Simulation summary

We ran PBEsol on a-HfSi2 (quenched from the melt) (remark: a learned potential made the glass) and found that its shortest Hf–Hf distance is 2.89 Å, its shortest Hf–Si nearest-neighbor distance is 2.55 Å and its shortest Si–Si distance is 2.28 Å.